HSE06 hybrid DFT predicts that monoclinic NaIrS2O8 [C2/m] has a calculated direct gap E_g^dir of 3.74 eV, a calculated SOC-corrected band gap of 3.71 eV and a calculated min. direct gap (incl. SOC) of 3.71 eV. HSE06 hybrid DFT gives trigonal U2N2S [P-3m1] a calculated direct gap E_g^dir of 1.11 eV. HSE06 hybrid DFT predicts that monoclinic CuKCsCl4 [P2_1/m] has a calculated direct gap E_g^dir of 2.47 eV. HSE06 hybrid DFT predicts that orthorhombic SnGa2S4 [Cccm] has a calculated direct gap E_g^dir of 2.58 eV, a calculated SOC-corrected band gap of 2.48 eV and a calculated min. direct gap (incl. SOC) of 2.48 eV.